DFT results

At the DFT (PBEsol) level, tetragonal Ca38Mn7Bi15N15 [P4/mmm] shows an energy of formation of -0.93 eV/atom.